* CaSc2Se3 [Immm]: HSE06 calculated band gap 0.0 eV
* TaRaF$_{7}$ [#11]: HSE06 calculated band gap 8.0 eV
* ZrRb$_{2}$O$_{3}$ [#63]: HSE06 calculated band gap 5.1 eV
* SrAg$_{2}$Cs$_{2}$Br$_{6}$ [#12]: HSE06 calculated band gap 3.8 eV